Rh self-diffusion along the Σ11 (113)[1-10] symmetric tilt grain boundary in fcc Rh was studied in DFT-r2SCAN (remark: this method missed its lab check), where its VFE of Rh equals 1.55 eV and its energy of formation of a Rh self-interstitial equals 4.18 eV.

Rh self-diffusion along the coincidence interface of Rh(111) with N-terminated WC-type TaN(0001) (matched at 16:13 surface cells, rotated by 13.9°, TaN strained by 1.5% and 1.5%) was studied in DFT-r2SCAN (remark: this method missed its lab check; an idealized interface), where its VFE of Rh equals 0.27 eV and its energy of formation of a Rh self-interstitial equals 4.66 eV.

Within DFT-r2SCAN, Rh self-diffusion along the coincidence interface of Rh(111) with N-terminated wurtzite AlN(000-1) (matched at 4:3 surface cells, rotated by 30°, AlN strained by -0.1% and -0.1%) (remark: this method missed its lab check; an idealized interface; may depend on the cell's width) is found to have a VFE of Rh of 0.47 eV and an energy of formation of a Rh self-interstitial of 4.56 eV.

Rh self-diffusion along the coincidence interface of Rh(111) with two sheets of graphene (near-coincidence match of 13:16 surface cells, in-plane rotation 13.9°, misfit accommodated by straining graphene -1.6% and -1.6%) was studied in r2SCAN+rVV10 (remark: the same calculation in r2SCAN missed its lab check; an idealized interface), where its VFE of Rh equals 1.37 eV and its energy of formation of a Rh self-interstitial equals 1.19 eV.